{"compound": "reaction IrH(PF3)4(g) + 10 Al(CH3)2Cl(g) + 13 H2(g) → IrAl(s) + 5 Al(CH3)Cl2(g) + 4 AlF3(g) + 15 CH4(g) + 4 PH3(g)", "method": "CCSD(T) with measured sublimation enthalpies and rev-vdW-DF2's formation energy of the solid", "reaction enthalpy at 298 K [eV]": -17.61}
{"compound": "amorphous TiO2 with 4.1 OH per nm²", "system": "reaction [C4H12NSi]* + Ru(tmm)(CO)3 → [C4H12NSi]Ru(tmm)(CO)2* + CO (Ru(tmm)(CO)3 = tricarbonyl(trimethylenemethane)ruthenium) at a full inhibitor layer of bis(dimethylamino)dimethylsilane (bound by SiMe2(NMe2)2 + H* → SiC4H12N* + C2H7N; 2.0 per nm²), less one molecule per cell,, 1.46 nm² cell", "method": "r²SCAN+rVV10", "remark": "an unconfirmed saddle; one patch of a glass that a learned potential made", "reacting Ru-N distance at the transition state [angstrom]": 3.28, "reacting Ru-C distance at the transition state [angstrom]": 3.10}